MgO (Fm$\bar{3}$m, #225), $\mathrm{v_{O}}$-$\mathrm{B_{Mg}}$ complex, charge +3, atom: B with 3 O at 1.40 to 1.41 Å and 3 Mg at 2.45 to 2.46 Å, part of the defect | HSE06 ΔSCF on r²SCAN geometries (remark: such values missed their lab check, which had only other elements) | B 1s binding energy minus that of boron substituting for magnesium in charge state +1 0.62 eV
surface-hydroxylated m-HfO$_2$(001) (7.6 OH_br/nm²), B atom (in B2H6; bonded to 3 H, and to O of the surface) of reacted B2H6 (rearranged), coverage 0.95 × 10¹⁴ cm⁻² | r²SCAN ΔSCF on r²SCAN+rVV10 geometries (remark: not checked against measurements; other products may be lower) | B 1s binding energy shift relative to B bonded to 4 H and B in gas-phase B$_2$H$_6$ -1.86 eV | initial-state B 1s CLS vs. B with 4 H and one B as nearest neighbors in B$_2$H$_6$ vapor -0.10 eV | B 1s final-state shift vs. B with 4 H and one B as nearest neighbors in B$_2$H$_6$ vapor -1.76 eV